crystal	space group	system	theory	result
CsVOBrCl3	P1	+1% biaxial strain in the (100) plane	r²SCAN	largest Cl–ligand distance in the first coordination shell 2.293 Å; relative change in the (100) interplanar spacing -1.012 %
Tl2PdCl3Br	Amm2	+0.8% uniaxial strain along [001]	r²SCAN	largest Cl–ligand distance in the first coordination shell 2.333 Å; average lateral strain -0.230 %
PdSe2Br2Cl4	P-1	under 2 GPa pressure	r2SCAN+D3(BJ)	largest Cl–ligand distance in the first coordination shell 2.310 Å; relative change in volume ΔV/V_0 -11.73 %
FrBrCl	C2/m	at 3 GPa	r²SCAN	largest Cl–ligand distance in the first coordination shell 2.771 Å; relative change in volume ΔV/V_0 -17.16 %